Computed values

wurtzite AlN (P63mc), vacancy of N, charge +2, spin 1/2, about C3v symmetry, nucleus: Al with 3 N at 1.83 to 1.84 Å, with the most spin, mean of 3 alike by HSE06 (remark: the isotropic part lacks core polarization) -> ²⁷Al principal hyperfine constant Aii (smallest in magnitude) 33.1 MHz, ²⁷Al principal hyperfine constant Aii (middle in magnitude) 33.4 MHz, principal ²⁷Al hyperfine coupling of largest magnitude 68.2 MHz